Simulation summary

DFT (PBEsol) predicts that the (010) surface of NiCu5 (C2/m) (7.5 Å film) has an average distance from each atom to its closest neighbor of 2.443 Å, a geometric slab thickness excluding atomic radii of 6.125 Å and a shortest interatomic distance of 2.438 Å.